## quartz (SiO$_2$) (P3$_2$21, trigonal), Pd$_{\mathrm{Si}}$ defect, net magnetization 2 μB (q = 0), 1 μB (q = -1), metastable geometry for q = 0
r²SCAN results
remark: a lower state was found; such energies were too low in their lab check
vertical emission energy for radiative electron capture at charge state 0: 3.39 eV
E$_{opt}$ (vertical), electron photoionization to the conduction band from charge -1: 5.27 eV
vertical PL energy, valence band hole captured by the defect at q = -1: 1.34 eV
vertical photoionisation energy for hole release from charge state 0: 3.22 eV